DFT results

When Nb<sub>7</sub>S<sub>8</sub> in P3m1 is calculated with r²SCAN, the Im ε<sub>inter</sub> at ħω = 0.5 eV is 70, the Im ε<sub>inter</sub> at ħω = 0.75 eV is 46, the Im ε<sub>inter</sub> at ħω = 1 eV is 26, the Im ε<sub>inter</sub> at ħω = 1.25 eV is 18, the Im ε<sub>inter</sub> at ħω = 1.5 eV is 19 and the Im ε<sub>inter</sub> at ħω = 2 eV is 17.